DFT results

hexagonal GeNb₂MoS₆(0001) surface in P6₃22, against: TiO2; band alignment (HSE06, as a correction to r2SCAN); CBO vs rutile TiO₂ (HSE06) 1.35 eV; HSE06 valence band offset E_v(rutile TiO₂) − E_v(material) -3.69 eV; HSE06 barrier height min(Φ_e, Φ_h) from TiO₂ (rutile) -3.69 eV